DFT results

* α-quartz silica [P3221], Ir interstitial, total magnetic moment 2 μB for q = +1 and 1 μB for q = 0, metastable configuration at q = +1: HISS (remark: such values missed their lab check) structural relaxation energy of the q = +1 state from the atomic positions of the q = 0 state 2.08 eV, S (q = +1, from the q = 0 geometry) 86, 1D effective phonon energy ħΩ, charge +1, +1/0 CCD 21 meV, structural relaxation energy of the q = 0 state from the atomic positions of the q = +1 state 1.93 eV, S (q = 0, from the q = +1 geometry) 74, 1D effective phonon energy ħΩ, charge 0, +1/0 CCD 22 meV